Formula, Symmetry, System, Theory, Remark, Result
paramontroseite vanadium dioxide, -, "Hf incorporated on the vanadium sublattice, 1 in 8", HSE, -, net spin moment of the cell 7 μB
Ir₆Co₂RhTi₃, P2/m, -, GGA-PBEsol, -, transverse speed of sound in a polycrystal 3.208 km/s; elastic Debye temperature 447.5 K
PbF₃, Fm3̄m, -, r²SCAN, -, calculated band gap 2.4 eV
Zn₃SSe₂, Cc, "As incorporated on the S sublattice, 1 in 6", GGA-PBEsol, -, substitution energy 2.4 eV
Al₃Cu₇Ru₂, P3m1, "neutral Al antisite on the Ru site (next to 4 Al, 9 Cu and 1 Ru), 36-atom cell", r²SCAN, -, mean outward shift of the defect site's first shell of neighbours -0.002 Å; largest shift of a host atom 0.113 Å
Ti₄N₃, I4/mmm, "(100) surface plane, 4.2 Å film", HSE, -, density of states within about 0.2 eV of the Fermi level 0.361 states/eV per atom
NbAs₂ (niobium diarsenide), C2/m, "Co incorporated on the As sublattice (8-fold site), 1 in 24", HSE, -, substitution energy 3.6 eV
InBa₂Te₄, P2₁/m, -, r²SCAN, -, mean distance from Te to its nearest neighbour 2.792 Å
Na2TlNbO4, I-42m, "(100) surface, 14.7 Å film", HSE, -, calculated band gap 3.7 eV
Cd4ZnSeTe4, Cm, "neutral Cd vacancy (site 3 of 4), 30-atom cell, from the pure elements", SCAN+rVV10, doubtful: it includes the strain energy of another functional's geometry, formation energy 2.8 eV
RhRu₅, P6̄m2, "neutral interstitial N, 54-atom cell, Rh-rich", SevenNet-0 (machine-learned potential), -, formation energy 0.7 eV
W₃MoSr₂S₁₂, C2, -, r²SCAN, -, density 4.676 g/cm³; mean distance to the nearest neighbour 2.397 Å; lattice constant a 14.10 Å; lattice constant b 10.68 Å; lattice constant c 5.980 Å; β of the conventional cell 107.8 °
ZnAg₇Au₃, P3, "neutral vacancy on the Ag sublattice (next to 7 Ag, 2 Au and 2 Zn), 33-atom cell", GGA-PBEsol, -, density of states within about 0.4 eV of the Fermi level 0.259 states/eV per atom
HfY₂P₃, I4/mmm, "(110) surface plane, 13.6 Å film", HSE, -, work function 3.3 eV
LuYGe₂O₇, C2, -, AM05, -, calculated band gap 3.7 eV
Ni₅Pt₆Mo, Immm, "(001) surface plane, 17.1 Å film", r²SCAN, doubtful, surface energy 2.2 J/m²
Cr₄MoNb, F4̄3m, "W incorporated on the Mo sublattice, 1 in 4", GAM, -, density of states within about 0.4 eV of the Fermi level 1.342 states/eV per atom
Ag₂GeS₃, Cmc2₁, "Bi incorporated on the Ge sublattice, 1 in 6", WC, doubtful: it includes the strain energy of another functional's geometry, substitution energy 1.0 eV
Ge₂SeTe, Pmc2₁, "nanosheet, 2 layers", r2SCAN+rVV10, "doubtful: the cells may differ in a second way, such as a distortion that only some of them made, so their differences needn't come from the stated change", mean spacing of the layers 6.046 Å
wurtzite aluminum phosphide, -, "(112̄0) surface plane, 15.4 Å film", r²SCAN, -, electron affinity 3.7 eV
L10 FeNi, -, "Pb incorporated on the Ni sublattice, 1 in 16", r²SCAN, -, density of states within about 0.4 eV of the Fermi level 0.606 states/eV per atom; spin polarisation near the Fermi level -51.59 %; largest spin moment on one atom 2.952 μB
MgV4O10, P-1, "neutral V vacancy (4-fold site), 30-atom cell, from the pure elements", GGA-PBEsol, -, formation energy 8.1 eV
AgScFr₂Cl₆, Fm3̄m, "(110) surface plane, 14.7 Å film", HSE, -, electron affinity 2.9 eV
TiPt2CuAl2, P2/m, "(110) surface, 3.8 Å film", HSEsol, doubtful, density of states within about 0.2 eV of the Fermi level 0.450 states/eV per atom